compound	case	theory	remark	core-level N 1s binding energy (from the vacuum level, calibrated to one measured line) [eV]	core-level N 1s binding-energy shift (relative to the substrate's own line) [eV]
bare (0001) β-Si₃N₄	surface N atom (bonded to 2 Si; 0.2 Å below the surface's top heavy atom; one of 9 alike)	HSE06 ΔSCF on r2SCAN+rVV10 geometries	its lab check passed, but had no case like this; the surface is metastable, as it has a lower form	401.75	-0.91